{"compound": "a bilayer of α-In2Se3 (fourfold side up) on α-In2Se3 (fourfold side down) in AbBcA AcBbA stacking", "system": "at -1% biaxial strain, sites lettered from the bottom, anions in capitals", "method": "rev-vdW-DF2", "remark": "not checked against measurements; a layer's own planes slip at some shifts, so it may keep its form only by symmetry; sensitive to the choice of valence shells", "energy referenced to the AbBcA BaCcB stacking order [meV per unit cell]": 103.52, "spacing of the atomic planes bounding the van der Waals gap [Å]": 3.784}